Simulation summary

BeAg2SiS4 [I-42m, No. 121]
functional: r2SCAN meta-GGA
ρ: 4.134 g/cm3
average nearest-neighbor distance ⟨dNN⟩: 2.249 Å
lattice parameter a: 4.996 Å
unit-cell parameter c: 12.27 Å
mean nearest-neighbour (NN) distance of silver for a coordination number of 4: 2.553 Å

CdHgZn3Te5 [Imm2]
functional: DFT (PBEsol)
bulk modulus K: 47 GPa

MgAl2O4 spinel [Fd-3m, No. 227]
functional: r2SCAN meta-GGA
lattice parameter a: 8.078 Å
ρ: 3.585 g/cm3
average nearest-neighbor distance ⟨dNN⟩: 1.919 Å
minimum first-shell distance around Mg: 1.939 Å
first-shell Mg bond distance (max.): 1.939 Å
experimental value: a = 8.09 Å, density 3.57 g/cm³

MgLiCuSnS4 [I-4, No. 82], +2% (001) biaxial strain
functional: r2SCAN meta-GGA
remark: without LO-TO splitting
highest Γ-point phonon frequency: 373 cm⁻¹

ordered HgBr0.75Cl0.75I0.5 [Fmm2, No. 42]
functional: evGW0@r²SCAN
theoretical bandgap: 2.7 eV

Ba4N2HBr [R-3m, No. 166], (0001) biaxial strain, ε∥ = +1.5%, ε⊥ = 0
functional: PET-OMat-S (machine-learned potential)
E_strained − E_unstrained: 3.121 meV atom⁻¹
half-trace of the in-plane stress tensor (compression negative): 1.194 GPa

LaRh2GeP [I4mm]
functional: HSE06 hybrid DFT
theoretical bandgap: 0.0 eV

BeAg2GeTe3Se [P1, No. 1]
functional: HSE06 hybrid DFT
lattice parameter a: 6.158 Å
lattice parameter b: 6.255 Å
unit-cell parameter c: 7.102 Å
ρ: 5.784 g/cm3
average nearest-neighbor distance ⟨dNN⟩: 2.451 Å
minimum first-shell distance around Ag: 2.682 Å